Calculated properties

| Formula | Space group | System | Method | Calculated band gap [eV] | observed |
|---|---|---|---|---|---|
| La6GdSe8 | Fm-3m, #225 | - | r2SCAN meta-GGA | 0.00 | - |
| NbMoSnC | P-3m1, #164 | - | HSEsol | 0.00 | - |
| C3H20N4Se10 | Fmm2, #42 | - | HSE06+D3(BJ) | 1.95 | - |
| Ni2CuAl5 | Imm2, #44 | - | HSE03 | 0.00 | - |
| C9H14I6N2O4 | P21, #4 | - | DFT-LDA | 1.98 | - |
| Mg3HfTi2Ag6 | Cmmm, #65 | constrained to the Mg3HfTi2Pd6 lattice | PBEsol+DMFT | 0.00 | - |
| Y3CuSnSe7 | P63, #173 | constrained to the La3CuSnSe7 lattice | CAM-B3LYP | 4.91 | - |
| MgCdC2O6 | R-3 | on the lattice of MgFeC2O6 | PBEsol+SOC | 4.08 | - |
| aluminum telluride | I41md, #109 | ε_[110] = +3.6%, uniaxial | GLLB-SC | 3.04 | unstrained Al2Te3 (phase not stated): band gap 2.4 eV |
| RbPtO6I | P312, #149 | constrained to the KPtO6I lattice | HSE06 hybrid DFT | 3.58 | - |
| C4H12F4O2S2Sn2 | P-1, #2 | - | vdW-DF3-opt1 | 3.95 | - |
| 1T-niobium ditelluride | - | ε_[11-20] = -2.4%, uniaxial | HISS | 0.00 | unstrained NbTe2 (C2/m): band gap 0 eV (a metal, no gap) |
| BaHg2 | C2/c | on the lattice of BaZn2 | GGA-PBEsol | 0.00 | - |
| WAlO4 | C2/m, #12 | under biaxial strain of +2.4% in the (001) plane, other dimensions fixed | v2-sregTM | 1.17 | - |
| MgSn2HgSe4 | P2/m, #10 | - | MS-B86bl | 0.00 | - |
| C4H3N3 | Pc, #7 | - | r2SCAN+D4 | 4.57 | - |